DFT results

Within HSE, RhK$_{2}$CsCl$_{6}$ [R$\bar{3}$] (6 GPa) is found to have a lowest optical phonon frequency at Γ (imaginary shown as negative) of 33.79 1/cm.

Within HISS, Sc2NiAl [Pmm2] is found to have a density of states N(E) averaged over approximately E$_{F}$ ± 0.2 eV of 0.299 states/eV per atom and an average Fermi velocity of 5.561 10⁵ m/s.

Within GGA-PBEsol, ordered Pt$_{4}$PdZn$_{0.5}$Hg$_{0.5}$ [I4/mmm] is found to have a lowest optical phonon frequency at Γ (imaginary shown as negative) of 46.01 1/cm.

Within MACE-MPA-0 (machine-learned potential), ordered AlP$_{0.75}$As$_{0.25}$ [P$\bar{4}$m2] ((001) plane strained biaxially by -1%) is found to have a lowest optical phonon frequency at Γ (imaginary shown as negative) of 103.3 1/cm.

Within MACE-MPA-0 (machine-learned potential), ordered HfAs$_{0.5}$P$_{0.5}$ [R3m] is found to have a VRH shear modulus G of 82.63 GPa, a Young's modulus (Voigt–Reuss–Hill average) of 204.9 GPa, a C$_{11}$ of 226.1 GPa, a C$_{12}$ of 57.36 GPa, a C$_{13}$ of 98.48 GPa and a C$_{33}$ of 225.5 GPa.

MgY3C [Pm-3m] (+3% uniaxial strain along [110]) was studied in AM05, where its theoretical E$_{g}$ equals 0.0 eV.

Within r²SCAN, Ca$_{4}$H$_{7}$F [P$\bar{4}$3m] is found to have a bulk modulus of 50 GPa.

Within HSE, HfAg$_{2}$LiNaS$_{4}$ [P$\bar{4}$2m] ((001) plane strained biaxially by +2%) is found to have a theoretical minimum direct energy gap of 3.660 eV.

Within GGA-PBEsol, RuAl5 [Pmmm] is found to have a V/N of 15 A^3/atom.

CoZr$_{5}$ [P4/mmm] was studied in rMS-RPBEl, where its density of states N(E) averaged over approximately E$_{F}$ ± 0.2 eV equals 1.124 states/eV per atom.

ordered Ga$_{0.8}$Al$_{0.2}$As [I$\bar{4}$] was studied in GGA-PBEsol, where its formation energy equals -0.3 eV/atom.

Within vdW-DF2, Zn$_{2}$InY$_{3}$ [P4/mmm] is found to have a density of states N(E) averaged over approximately E$_{F}$ ± 0.4 eV of 0.856 states/eV per atom.